First-principles data

With r2SCAN+rVV10, we obtain for orthorhombic CrMnTeSeI in No. 62 a computed bandgap of 0.4 eV. With r2SCANh, we obtain for triclinic Nb3Hf4Lu3O20 in No. 2 a computed bandgap of 4.3 eV. As measured, ZrS3 (P21/m) has an optical gap of 2.08 eV (ZrSe3 type, single crystal, indirect exciton gap, E perpendicular to b, optical absorption). Calculations on monoclinic zirconium trisulphide (ZrS3) in No. 11 with DD-r2SCANH with spin-orbit coupling yield a computed bandgap of 2.4 eV. Calculations on NaLiLu2O4 in R3m with HSE06 hybrid DFT yield a computed bandgap of 5.0 eV.